Simulation summary

Crystal & System & Theory & Remark & q$_{IAO}$(Si) in the ground state [e] \\
\hline
SiO$_2$ film on the Si(110) substrate in model 2 & Si atom (bonded to 4 O at 1.59 to 1.84 Å; 0.0 Å from the defect's centre; 3.3 Å into the amorphous SiO2 from the interface) at a Si dangling bond (backed by three O) (charge +1; 3.2 Å into the amorphous SiO2 from the interface) in a stack & HSE06 & one small model of the interface & 1.83 \\